Computed values

Calculations on monoclinic Sc(HPO4)(H2PO4)·H2O (P21/c) with r²SCAN yield an average Sc Bader charge of 2.22 e, an average H Bader charge of 0.65 e, an average P Bader charge of 3.89 e and an average O Bader charge of -1.47 e. With r²SCAN, we obtain for triclinic Ag4 Au3 In2 (P-1) an average Ag Bader charge of 0.04 e, an average Au Bader charge of -0.49 e and an average In Bader charge of 0.65 e. With r2SCAN+rVV10, we obtain for triclinic Br8 C2 Pr5 (P-1) an average Pr Bader charge of 1.75 e, an average C Bader charge of -1.42 e and an average Br Bader charge of -0.74 e. With r²SCAN, we obtain for orthorhombic Pd3 Pt4 Rh1 (Immm) an average Rh Bader charge of 0.18 e, an average Pd Bader charge of 0.08 e and an average Pt Bader charge of -0.10 e. With r²SCAN, we obtain for LiPbP3O9 (P-1) an average Li Bader charge of 0.92 e, an average Pb Bader charge of 1.59 e, an average P Bader charge of 3.87 e and an average O Bader charge of -1.57 e. With r2SCAN+rVV10, we obtain for triclinic C14H15N3OS2 (P-1) an average C Bader charge of 0.28 e, an average H Bader charge of 0.07 e, an average O Bader charge of -1.23 e, an average N Bader charge of -1.28 e and an average S Bader charge of 0.07 e. With r²SCAN, we obtain for Zr5Fe4Pd (P4/mmm) an average Zr Bader charge of 1.27 e, an average Fe Bader charge of -1.23 e and an average Pd Bader charge of -1.41 e. Calculations on orthorhombic O3 Sn1 Tl2 (Pnma) with r²SCAN yield an average Tl Bader charge of 0.67 e, an average Sn Bader charge of 2.49 e and an average O Bader charge of -1.28 e. With r2SCAN+rVV10, we obtain for monoclinic Bi5 Te1 Y6 (C2/m) an average Y Bader charge of 1.70 e, an average Bi Bader charge of -1.75 e and an average Te Bader charge of -1.48 e. Calculations on Ba2YInO5 (Cmc21) with r²SCAN yield an average Ba Bader charge of 1.53 e, an average Y Bader charge of 2.18 e, an average In Bader charge of 1.81 e and an average O Bader charge of -1.41 e. With r²SCAN, we obtain for orthorhombic Pt3 Rh3 Sn2 (Pmmm) an average Rh Bader charge of -0.18 e, an average Pt Bader charge of -0.55 e and an average Sn Bader charge of 1.09 e. Calculations on monoclinic Ba1 N6 Pu2 Sr3 (C2/m) with r²SCAN yield an average Ba Bader charge of 1.33 e, an average Sr Bader charge of 1.43 e, an average Pu Bader charge of 2.03 e and an average N Bader charge of -1.62 e. With r²SCAN, we obtain for hexagonal Cu1 Nb1 Ni1 (P-6m2) an average Nb Bader charge of 0.99 e, an average Ni Bader charge of -0.57 e and an average Cu Bader charge of -0.41 e. With r²SCAN, we obtain for orthorhombic Ag1 Y3 (Pnma) an average Y Bader charge of 0.89 e and an average Ag Bader charge of -2.68 e. With r²SCAN, we obtain for tetragonal Mo1 Pd1 Ti4 (P4/mmm) an average Ti Bader charge of 0.75 e, an average Mo Bader charge of -1.39 e and an average Pd Bader charge of -1.61 e. Calculations on AgSn2As3 (Cc) with r2SCAN+rVV10 yield an average Ag Bader charge of 0.10 e, an average Sn Bader charge of 0.79 e and an average As Bader charge of -0.56 e. With r²SCAN, we obtain for SrLaIn2 (P21/m) an average Sr Bader charge of 1.34 e, an average La Bader charge of 1.33 e and an average In Bader charge of -1.33 e. Calculations on orthorhombic Mn1 Ni3 (Pmmn) with r²SCAN yield an average Mn Bader charge of 0.68 e and an average Ni Bader charge of -0.23 e. With r2SCAN+rVV10, we obtain for orthorhombic As6 Ba1 Sr2 (Cmmm) an average Ba Bader charge of 1.35 e, an average Sr Bader charge of 1.45 e and an average As Bader charge of -0.71 e. Calculations on Mg5ZnSn4 (P4/mmm) with r²SCAN yield an average Mg Bader charge of 1.48 e, an average Zn Bader charge of -1.40 e and an average Sn Bader charge of -1.49 e. With r²SCAN, we obtain for tetragonal Cu1 Sb3 V2 (P-4m2) an average V Bader charge of 0.93 e, an average Cu Bader charge of -0.23 e and an average Sb Bader charge of -0.54 e. With r²SCAN, we obtain for Sr2Ir4InSb3 (P-4m2) an average Sr Bader charge of 1.42 e, an average Ir Bader charge of -1.09 e, an average In Bader charge of 0.60 e and an average Sb Bader charge of 0.31 e. With r²SCAN, we obtain for monoclinic N3 Sc2 Ti2 (C2/m) an average Sc Bader charge of 1.66 e, an average Ti Bader charge of 1.23 e and an average N Bader charge of -1.92 e. Calculations on monoclinic Au9 Ba1 Zn3 (C2/m) with r²SCAN yield an average Ba Bader charge of 1.36 e, an average Au Bader charge of -0.34 e and an average Zn Bader charge of 0.57 e. Calculations on tetragonal Cu1 La1 O1 Te1 (P4/nmm) with r²SCAN yield an average La Bader charge of 2.02 e, an average Cu Bader charge of 0.23 e, an average O Bader charge of -1.36 e and an average Te Bader charge of -0.89 e. With r²SCAN, we obtain for La2Zn3In5 (Ibam) an average La Bader charge of 1.44 e, an average Zn Bader charge of -0.34 e and an average In Bader charge of -0.37 e. With r²SCAN, we obtain for monoclinic Bi1 O6 Ru1 Sr2 (P21/c) an average Sr Bader charge of 1.63 e, an average Bi Bader charge of 1.95 e, an average Ru Bader charge of 2.10 e and an average O Bader charge of -1.22 e. Calculations on orthorhombic Ge3 Pt2 Ru1 Sc3 (Amm2) with r²SCAN yield an average Sc Bader charge of 1.61 e, an average Ru Bader charge of -0.70 e, an average Pt Bader charge of -1.22 e and an average Ge Bader charge of -0.56 e. With r2SCAN+U, we obtain for orthorhombic Br4 Ce1 Cs1 (Cmcm) an average Cs Bader charge of 0.88 e, an average Ce Bader charge of 2.00 e and an average Br Bader charge of -0.72 e. With r²SCAN, we obtain for tetragonal Cr2 Fe2 Ge1 Mn2 Si1 (P-4m2) an average Cr Bader charge of 0.53 e, an average Mn Bader charge of 0.32 e, an average Fe Bader charge of -0.03 e, an average Ge Bader charge of -0.86 e and an average Si Bader charge of -0.77 e. With r²SCAN, we obtain for monoclinic Ca3 Ir1 Zn3 (C2/m) an average Ca Bader charge of 1.33 e, an average Ir Bader charge of -1.79 e and an average Zn Bader charge of -0.74 e. Calculations on Ta2Nb5 (R-3m) with r²SCAN yield an average Ta Bader charge of -0.15 e and an average Nb Bader charge of 0.06 e.